Simulation summary

When ScPd<sub>2</sub>Si<sub>2</sub> (I4/mmm) is calculated with r²SCAN, the net spin moment is 0.00 Bohr magnetons per atom.
When CaTa<sub>3</sub>C<sub>4</sub> (R-3m) is calculated with r²SCAN, the net spin moment is 0.00 Bohr magnetons per atom.
When Zr<sub>2</sub>NiIn<sub>8</sub> (P4/mmm) is calculated with r²SCAN, the net spin moment is 0.00 Bohr magnetons per atom.
We ran r²SCAN on Eu<sub>3</sub>Al<sub>2</sub>P<sub>4</sub> (C2/c) and found that its net spin moment is 2.33 Bohr magnetons per atom.
We ran r²SCAN on Hf<sub>4</sub>Re<sub>5</sub>Be<sub>3</sub> (P6<sub>3</sub>/mmc) and found that its net spin moment is 0.00 Bohr magnetons per atom.
We ran r2SCAN+rVV10 on V<sub>2</sub>SBrCl (P-3m1) and found that its net spin moment is 0.00 Bohr magnetons per atom.
We ran r²SCAN on SmRhIn<sub>2</sub> (Cmcm) (remark: 4f moments left out) and found that its net spin moment is 0.00 Bohr magnetons per atom.
When Ce<sub>2</sub>Rh<sub>3</sub>Si<sub>5</sub> (Ibam) is calculated with r²SCAN, the net spin moment is 0.00 Bohr magnetons per atom.
When CsBeF<sub>3</sub> (Ama2) is calculated with r2SCAN0, the net spin moment is 0.00 Bohr magnetons per atom.
We ran r²SCAN on BaCuAl<sub>4</sub>Ge<sub>2</sub> (P4/mmm) and found that its net spin moment is 0.00 Bohr magnetons per atom.
We ran r²SCAN on PbZnF<sub>6</sub> (R-3) and found that its net spin moment is 0.00 Bohr magnetons per atom.
When CsBeAs (C2/m) is calculated with HSEsol, the net spin moment is 0.00 Bohr magnetons per atom.
We ran r²SCAN on MgNi<sub>2</sub>O<sub>4</sub> (Imma) and found that its net spin moment is 0.00 Bohr magnetons per atom.
When YNiP (P6<sub>3</sub>/mmc) is calculated with r²SCAN, the net spin moment is 0.00 Bohr magnetons per atom.
When Cr<sub>2</sub>O<sub>3</sub> (chromium sesquioxide) (C2/c) is calculated with r2SCAN+U, the net spin moment is 0.00 Bohr magnetons per atom.
When Sr2CrRuO6 (P4/mmm, tetragonal) is calculated with r2SCAN+U, the net spin moment is 0.00 Bohr magnetons per atom.